Simulation summary

According to vdW-DF, In5AlP6 (Pm) has a hole mass (harmonic mean over directions) of 0.202 m_e.
According to optB86b-vdW, Nb2S5 (Pnma) (remark: doubtful) has a hole mass (harmonic mean over directions) of 1.350 m_e.
According to DFT (r2SCAN), CdSiP2 (I-42d) (+1.5% biaxial strain in the (001) plane, other dimensions held) has a hole mass (harmonic mean over directions) of 0.285 m_e, an energy relative to the unstrained cell of 5.335 meV/atom and a mean in-plane stress, positive in tension of 2.597 GPa. Experiment gives unstrained CdSiP2 (chalcopyrite, I-42d) a hole mass of 0.7 m_e.
According to r²SCAN+D3(BJ)-ATM, C22H32S4 (P-1) has a hole mass (harmonic mean over directions) of 2.108 m_e.
According to MGGAC, K2BaCd2Se4 (C2/m) (remark: doubtful) has a hole mass (harmonic mean over directions) of 0.978 m_e.
According to DFT-PBEsol, ordered LiIn0.5Ga0.5SeTe (P1) (remark: doubtful) has a hole mass (harmonic mean over directions) of 0.724 m_e.
According to r²SCAN+D3(BJ), AgAu3Ga4O8 (R-3m) has a hole mass (harmonic mean over directions) of 0.375 m_e.
At the r²SCAN+D3(BJ) level, SO3 (P21/c) shows a hole mass (harmonic mean over directions) of 3.453 m_e.
At the vdW-DF-cx level, SbCl5 (P63/mmc) (at 0.5 GPa) (remark: doubtful) shows a hole mass (harmonic mean over directions) of 4.060 m_e.
According to DFT (r2SCAN), La2MoO6 (Ccce) (remark: doubtful) has a hole mass (harmonic mean over directions) of 2.052 m_e.
According to DFT-PBEsol, ordered Cs0.5K0.5InF3 (R3) (+1.6% biaxial strain in the (10-10) plane) (remark: doubtful) has a hole mass (harmonic mean over directions) of 1.607 m_e.
At the DFT (LDA) level, BeGa2Te4 (I-4) (+1% biaxial strain in the (001) plane) shows a hole mass (harmonic mean over directions) of 0.232 m_e.
According to AK13, Zr2SnS6 (P-3m1) (-3.6% biaxial strain in the (0001) plane, other dimensions held) has a hole mass (harmonic mean over directions) of 0.493 m_e.
According to DFT (r2SCAN), ordered SrAl1.5Ga0.5Se4 (Pm) (on the lattice of Ba2Al3GaSe8) has a hole mass (harmonic mean over directions) of 0.768 m_e.
According to r²SCAN+D3(BJ)-ATM, Ba2GaNbO6 (P4/mmm) (-2.4% uniaxial strain along [100], other dimensions held) (remark: doubtful) has a hole mass (harmonic mean over directions) of 1.441 m_e.
At the LAK level, NaLi2MoO4 (P-42c) shows a hole mass (harmonic mean over directions) of 2.545 m_e and a largest spin moment on one atom of 0.728 μB.
According to EV93, MgScAlHfO6 (R3) (on the lattice of MgAlGaHfO6) (remark: doubtful) has a hole mass (harmonic mean over directions) of 1.304 m_e.
At the rMS-RPBEl level, CaMoS4 (I41/a) shows a hole mass (harmonic mean over directions) of 1.257 m_e.
At the LDA+SOC level, Ca3Mg2Cu2P4 (P-3m1) (remark: doubtful: the gap is so narrow that the bands may be inverted) shows a hole mass (harmonic mean over directions) of 0.210 m_e.
According to DFT (r2SCAN), CuC2N3 (Pnma) (remark: doubtful) has a hole mass (harmonic mean over directions) of 2.494 m_e.
According to DFT-PBEsol, Bi2O2S (Pnnm) (remark: doubtful) has a hole mass (harmonic mean over directions) of 0.749 m_e.
According to DFT (r2SCAN), KZnCoH6 (P312) has a hole mass (harmonic mean over directions) of 1.984 m_e, a shear modulus (Hill average) of 20.80 GPa, a Young's modulus (Hill average) of 53.47 GPa, an elastic constant C11 of 101.9 GPa and an elastic constant C12 of 37.67 GPa.
According to r²SCAN+D3(BJ), C10H10Cl2HgN6O2 (P-1) (at 3 GPa) has a hole mass (harmonic mean over directions) of 1.439 m_e.
At the DFT (LDA) level, Ag2GeS3 (Cc) shows a hole mass (harmonic mean over directions) of 0.226 m_e.
At the optB86b-vdW level, alpha-PbO (P4/nmm) (+2.25% shear strain between [100] and [001]) shows a hole mass (harmonic mean over directions) of 2.855 m_e, an energy relative to the unstrained cell of 0.623 meV/atom and a shear stress of 0.443 GPa.
At the rev-vdW-DF2 level, In2Se3S2 (Cm) (remark: doubtful) shows a hole mass (harmonic mean over directions) of 0.366 m_e.
At the SG4 level, LiCaLuF6 (P3) (+1.6% uniaxial strain along [1-100], other dimensions held) (remark: doubtful) shows a hole mass (harmonic mean over directions) of 8.893 m_e.
According to DFT-PBEsol, ordered Mg0.75Cd0.25F2 (Cmmm) (remark: doubtful) has a hole mass (harmonic mean over directions) of 1.565 m_e.
According to DFT (r2SCAN), NaCd2InS4 (Cm) (remark: doubtful) has a hole mass (harmonic mean over directions) of 0.769 m_e.
According to DFT (r2SCAN), CaZnTeSO8 (P3m1) (remark: doubtful) has a hole mass (harmonic mean over directions) of 3.163 m_e.
At the hybrid DFT (HSE06) level, dolomite CaMgC2O6 (R-3) (-0.8% uniaxial strain along [11-20]) (remark: doubtful) shows a hole mass (harmonic mean over directions) of 3.793 m_e.
According to vdW-DF3-opt2, 2H-MoTe2 (P63/mmc) (+1.5% biaxial strain in the (11-20) plane, other dimensions held) has a hole mass (harmonic mean over directions) of 1.355 m_e.